Computed values

Within DFT (LDA), CaPd2As2 (space group I4/mmm) (remark: doubtful: it includes the strain energy of another functional's geometry) is found to have an energy of formation of -0.8 eV/atom.

A sheet of Ta3CrTe3Se5 was studied in DFT (LDA), where its energy of formation equals -0.5 eV/atom.